Simulation summary

hydroxylated α-cristobalite SiO$_{2}$(101) (single silanols, 4.9 OH/nm²), gain peak (mostly the bend of OH bonded to Si) in the infrared difference spectrum (after less before, reacting groups only, field normal to the surface, 20 cm-1 line width) of the step O-SiMe3* + SiH2(NEt2)2 → O-SiH2(NEt2)* + SiMe3(NEt2) (earlier: SiMe3(NMe2) binds at O-H and loses NMe2 as HNMe2), simulation cell of 1.6 nm² by r2SCAN+rVV10 (remark: such values missed their lab check in r2SCAN+rVV10; the product may have lower forms) → harmonic wavenumber 1033 cm-1